{"formula": "LaBr3 (lanthanum(III) bromide)", "sg": "R-3, #148", "case": "fixed YBr3 cell", "xc": "rVV10", "hole mass (harmonic mean over directions) [m_e]": 0.919}
{"formula": "LaSeH", "sg": "P-6m2, #187", "xc": "WC", "hole mass (harmonic mean over directions) [m_e]": 0.377, "shear modulus (Hill average) [GPa]": 52.16, "Young's modulus (Hill average) [GPa]": 128.4, "elastic constant C11 [GPa]": 151.8, "elastic constant C12 [GPa]": 51.97}
{"formula": "Sc4SSeTe4", "sg": "Cm, #8", "xc": "MS1", "hole mass (harmonic mean over directions) [m_e]": 0.316}
{"formula": "Y3Sc3In2N8", "sg": "P2/m, #10", "xc": "DFT-r2SCAN", "hole mass (harmonic mean over directions) [m_e]": 0.454}
{"formula": "LaLiCdAs2", "sg": "P3m1, #156", "case": "biaxially strained by -0.75% in the (0001) plane", "xc": "SCAN", "hole mass (harmonic mean over directions) [m_e]": 0.251}
{"formula": "Pb4GeSe4Te", "sg": "R3m, #160", "xc": "DFT-PBEsol", "remark": "doubtful: the gap is so narrow that the bands may be inverted", "hole mass (harmonic mean over directions) [m_e]": 0.104}
{"formula": "BeCd3S2Se2", "sg": "R3m, #160", "case": "fixed BeZn3S2Se2 cell", "xc": "HLE16", "hole mass (harmonic mean over directions) [m_e]": 0.559}
{"formula": "CdS (cadmium(II) sulfide)", "sg": "R3m, #160", "case": "uniaxial strain ε = +3% along [1-100]", "xc": "DFT (LDA)", "hole mass (harmonic mean over directions) [m_e]": 0.321, "energy relative to the unstrained cell [meV/atom]": 3.408, "uniaxial stress, positive in tension [GPa]": 1.596, "lab value": "unstrained CdS (phase not stated): hole mass 0.8 m_e (weighted average)"}
{"formula": "HfSn2SSe5", "sg": "P3m1, #156", "xc": "rev-vdW-DF2", "remark": "doubtful: two programs disagree under rev-vdW-DF2", "hole mass (harmonic mean over directions) [m_e]": 0.654}
{"formula": "C2N4O4S3", "sg": "C2/c", "xc": "r²SCAN+D3(BJ)", "hole mass (harmonic mean over directions) [m_e]": 3.284}
{"formula": "C2H12Ga2N2", "sg": "P21/c, #14", "case": "shear strain of +2.25% between the [001] and [010] directions", "xc": "r²SCAN+rVV10", "hole mass (harmonic mean over directions) [m_e]": 3.701}
{"formula": "In2Al3As3Sb2", "sg": "Imm2, #44", "xc": "AM05", "hole mass (harmonic mean over directions) [m_e]": 0.121}